When the gas-phase ion-pair formation e⁻ + Ph → C6H4⁺ (SMILES c1ccccc#1) + H⁻ + e⁻ (parent molecule: phenyl radical) is calculated with CCSD(T)//ωB97X-D3(BJ) (remark: not checked against measurements), the thermochemical onset at 0 K is 12.27 eV.